PET-OMAD-S (machine-learned potential) run on YAlN2 [C2/m] finished: volume per atom = 13.8 Å3/atom